Computed values

- bilayer of GaSe-type GaInTe2 (Te-Ga-In-Te from the bottom) midway between AbbA BaaB and AbbA CbbC stacking, site order: bottom to top, uppercase = anion: HSE06-D3(BJ) on r²SCAN+rVV10 geometries (remark: not checked against measurements; sensitive to the layer spacing, which this method didn't relax) energy relative to AbbA BaaB stacking 29.62 meV per unit cell
- bilayer of GaSe-type In2SSe (S-In-In-Se from the bottom) on GaSe-type In2SSe (Se-In-In-S from the bottom) with its upper layer shifted 7/12 of the cell's long diagonal from AbbA AccA stacking, sites lettered from the bottom, anions in capitals, AbbA BaaB is at 1/3: r²SCAN+rVV10 (remark: not checked against measurements) energy relative to AbbA BaaB stacking 17.77 meV per unit cell, interlayer spacing between the facing atomic planes 3.054 Å